bare Cu(111), reaction imidazole → C3H3N2* + H* (by C-H scission), 0.88 nm² cell
functional: rev-vdW-DF2//r²SCAN+rVV10
remark: not checked against measurements
reaction energy from the separated reactants to the adsorbed products: -0.58 eV